First-principles data

## substrate-free Hf0.5Zr0.5O2 film 6 cation layers thick, cut parallel to the (-111) plane of the monoclinic P21/c crystal, Hf and Zr in alternate planes, bare, doped with 1 Sr for Hf and 1 O vacancy per 44 Å² cell, dopants in the second cation layer
one-shot HSE06 on r2SCAN+rVV10 orbitals and geometries results
remark: the same calculation in r2SCAN+rVV10 missed its lab check; includes a move of the O vacancy to the surface
segregation energy from the film's middle (negative if favorable): -0.688 eV per Sr

## t-ZrO2 (101) slab in vacuum (P42/nmc, 6 cation layers), indexed using lattice constants 3.6 × 3.6 × 5.2 Å, uncoated, 1 V_O and 1 Zr-site Sr per lateral cell of 45 Å², dopants confined to the outermost cation plane
r2SCAN+rVV10 results
remark: this method missed its lab check; the doped film is only metastable with the dopants in the middle
segregation energy from the film's middle (negative if favorable): -1.989 eV per Sr